1. Ba2CaPd4Bi3 (space group P-4m2): r2SCAN+rVV10 N_5d(EF) of Ba in states/(eV·Ba atom) 0.50, N_3d(EF) of Ca in states/(eV·Ca atom) 0.21, N_4d(EF) of Pd in states/(eV·Pd atom) 0.30, N_6s(EF) of Bi in states/(eV·Bi atom) 0.038, N_6p(EF) of Bi in states/(eV·Bi atom) 0.57
2. NpMn2 (space group Fd-3m): DFT (r2SCAN) N_6d(EF) of Np in states/(eV·Np atom) 0.33, N_5f(EF) of Np in states/(eV·Np atom) 1.40, N_3d(EF) of Mn in states/(eV·Mn atom) 0.46
3. MnAuSb (space group F-43m): DFT (r2SCAN) N_3d(EF) of Mn in states/(eV·Mn atom) 0.057, N_5d(EF) of Au in states/(eV·Au atom) 0.015, N_5s(EF) of Sb in states/(eV·Sb atom) 0.014, N_5p(EF) of Sb in states/(eV·Sb atom) 0.034
4. tetragonal ScRh2Ge (space group No. 139): DFT (r2SCAN) N_3d(EF) of Sc in states/(eV·Sc atom) 0.22, N_4d(EF) of Rh in states/(eV·Rh atom) 0.23, N_4s(EF) of Ge in states/(eV·Ge atom) 0.018, N_4p(EF) of Ge in states/(eV·Ge atom) 0.21
5. tetragonal EuAu2Ge2 (space group No. 139): DFT (r2SCAN) N_5d(EF) of Eu in states/(eV·Eu atom) 0.35, N_4f(EF) of Eu in states/(eV·Eu atom) 0.74, N_5d(EF) of Au in states/(eV·Au atom) 0.097, N_4s(EF) of Ge in states/(eV·Ge atom) 0.049, N_4p(EF) of Ge in states/(eV·Ge atom) 0.31
6. monoclinic Tl3Pb2BiSe6 (space group No. 12): r2SCAN+rVV10 N_4p(EF) of Se in states/(eV·Se atom) 0.54
7. orthorhombic Zr3Pt3ZnAl2 (space group No. 38): DFT (r2SCAN) N_4d(EF) of Zr in states/(eV·Zr atom) 0.81, N_5d(EF) of Pt in states/(eV·Pt atom) 0.19, N_3d(EF) of Zn in states/(eV·Zn atom) 0.008, N_3p(EF) of Al in states/(eV·Al atom) 0.41
8. YMgFe (space group C2/m): DFT (r2SCAN) N_4d(EF) of Y in states/(eV·Y atom) 1.00, N_3d(EF) of Fe in states/(eV·Fe atom) 0.56
9. tetragonal Ti4WIr3 (space group No. 123): DFT (r2SCAN) N_3d(EF) of Ti in states/(eV·Ti atom) 0.71, N_5d(EF) of W in states/(eV·W atom) 0.67, N_5d(EF) of Ir in states/(eV·Ir atom) 0.72
10. tetragonal Sr2Pd4AlGe3 (space group No. 115): DFT (r2SCAN) N_4d(EF) of Sr in states/(eV·Sr atom) 0.50, N_4d(EF) of Pd in states/(eV·Pd atom) 0.30, N_3p(EF) of Al in states/(eV·Al atom) 0.59, N_4s(EF) of Ge in states/(eV·Ge atom) 0.042, N_4p(EF) of Ge in states/(eV·Ge atom) 0.61
11. rhombohedral ScMgPd4In2 (space group No. 166): DFT (r2SCAN) N_3d(EF) of Sc in states/(eV·Sc atom) 0.49, N_4d(EF) of Pd in states/(eV·Pd atom) 0.17, N_5s(EF) of In in states/(eV·In atom) 0.055, N_5p(EF) of In in states/(eV·In atom) 0.45
12. monoclinic Ti2CuAu2 (space group No. 12): DFT (r2SCAN) N_3d(EF) of Ti in states/(eV·Ti atom) 0.96, N_3d(EF) of Cu in states/(eV·Cu atom) 0.060, N_5d(EF) of Au in states/(eV·Au atom) 0.070
13. La6Ir3Ag (space group P21/m): DFT (r2SCAN) N_5d(EF) of La in states/(eV·La atom) 0.71, N_4f(EF) of La in states/(eV·La atom) 0.067, N_5d(EF) of Ir in states/(eV·Ir atom) 0.11, N_4d(EF) of Ag in states/(eV·Ag atom) 0.028
14. monoclinic CaLa3Ni (space group No. 12): DFT (r2SCAN) N_3d(EF) of Ca in states/(eV·Ca atom) 0.44, N_5d(EF) of La in states/(eV·La atom) 0.92, N_4f(EF) of La in states/(eV·La atom) 0.081, N_3d(EF) of Ni in states/(eV·Ni atom) 0.22
15. cubic ScHf3N4 (space group No. 221): DFT (r2SCAN) N_3d(EF) of Sc in states/(eV·Sc atom) 0.39, N_5d(EF) of Hf in states/(eV·Hf atom) 0.42, N_2p(EF) of N in states/(eV·N atom) 0.084
16. hexagonal AgAuZn (space group No. 194): DFT (r2SCAN) N_4d(EF) of Ag in states/(eV·Ag atom) 0.045, N_5d(EF) of Au in states/(eV·Au atom) 0.056, N_3d(EF) of Zn in states/(eV·Zn atom) 0.005